First-principles data

formula & space group & system & functional & remark & luminescence band width at 0 K for capture of a hole by the defect with charge -1 [eV] \\
\hline
monoclinic HfO2 & P21/c, monoclinic & La-Cu pair (La(Hf)–Cu(i)), net spin moment: 0 μB for charge 0, 1 μB for charge -1, metastable defect configuration for charge 0 & HSE06 & one charge is never the lowest (negative U); the host also self-traps holes; such values missed their lab check & 0.55 \\